First-principles data

We ran r2SCAN meta-GGA on MgPoO3 (space group P63) and found that its atomic volume is 14.2 A^3/atom.

We ran r2SCAN+U on Cl6Rb2V (space group I4/mmm) and found that its atomic volume is 27.4 A^3/atom.